DFT results

Calculations on monoclinic lead(II) sulfite (PbSO3) in P21/m (under +1.2% shear between [010] and [100]) with PBEsol yield a harmonic average of the effective mass of holes over crystal directions of 2.816 m0, an E_strain of 0.155 meV per atom and a shear component of the stress tensor of 0.290 GPa. With r2SCAN, we obtain for tetragonal Tl3SeO4F in I4/mcm (under uniaxial strain of +2.4% in the [001] direction, other dimensions fixed) a harmonic average of the effective mass of holes over crystal directions of 0.881 m0, an E_strain of 1.143 meV per atom and a σ (uniaxial, tension positive) of 1.182 GPa. With r2SCAN+D3(BJ), we obtain for C8H8N18O8 in P-1 a harmonic average of the effective mass of holes over crystal directions of 5.023 m0. With BEEF-vdW, we obtain for C6H11AuCl2S3 in P212121 (+2% uniaxial strain along [001], other dimensions held) a harmonic average of the effective mass of holes over crystal directions of 5.120 m0. Calculations on AlBN2 in P3m1 with PBEsol yield a harmonic average of the effective mass of holes over crystal directions of 0.836 m0, a VRH shear modulus G of 141.8 GPa, an isotropic Young's modulus in the Voigt–Reuss–Hill (VRH) scheme of 358.5 GPa, a C11 of 435.8 GPa and a C12 of 162.2 GPa. With HISS+SOC, we obtain for hexagonal CsRbPdGe2 in P-6m2 (remark: doubtful) a harmonic average of the effective mass of holes over crystal directions of 0.612 m0. Calculations on alpha-cristobalite GeO2 in P41212 with LDA yield a harmonic average of the effective mass of holes over crystal directions of 2.287 m0. Calculations on tetragonal Li2Bi2O2SSe in P4mm with TASK (remark: doubtful) yield a harmonic average of the effective mass of holes over crystal directions of 0.818 m0. Calculations on a sheet of ScSb3Se4Te2 with PBEsol yield a harmonic average of the effective mass of holes over crystal directions of 0.582 m0. Calculations on C12H30I4N2 in C2/m with HISS+SOC (remark: doubtful) yield a harmonic average of the effective mass of holes over crystal directions of 2.733 m0. With r2SCAN, we obtain for orthorhombic nitrogen (N) in Immm (remark: doubtful) a harmonic average of the effective mass of holes over crystal directions of 5.745 m0. With MVS, we obtain for tetragonal Sr2HFBr2 in P-4m2 a harmonic average of the effective mass of holes over crystal directions of 1.446 m0. With rev-vdW-DF2, we obtain for rhombohedral CaS2C2O6F6 in R-3 (+1.2% (0001) biaxial strain) (remark: doubtful) a harmonic average of the effective mass of holes over crystal directions of 5.613 m0. With AM05, we obtain for cubic Lu2Ni2O7 in Fd-3m a harmonic average of the effective mass of holes over crystal directions of 1.484 m0. With PBEsol, we obtain for BaSF in C2/m (remark: doubtful) a harmonic average of the effective mass of holes over crystal directions of 2.354 m0. With PBEsol, we obtain for trigonal KMgBiBr6 in P312 (under an applied pressure of 3 GPa) (remark: doubtful) a harmonic average of the effective mass of holes over crystal directions of 2.250 m0.